First-principles data

[DFT-r2SCAN] Ag2RuF6 (C2/m) (remark: the magnetic order is undecided): maximum local moment m_max = 1.16 μ_B, saturation magnetic polarisation J_s = 0.00 T, energy gain of the FM state over the most stable alternative spin configuration = -1 meV per magnetic atom
[r2SCAN+rVV10] ScAlO3 perovskite (Pnma): ΔH_f = -3.64 eV atom⁻¹
[r2SCAN+rVV10] ZnInAsSe (R3m): theoretical direct band gap = 0.62 eV
[ensemble Monte Carlo (on r2SCAN's valleys corrected by HSE06)] K2MgTe2 (Ibam): electron ⟨v⟩ over the first 50 nm travelled at F = 100 kV/cm = 1.10 10⁷ cm/s, electron drift velocity under an applied field of 100 kV/cm = 0.84 10⁷ cm/s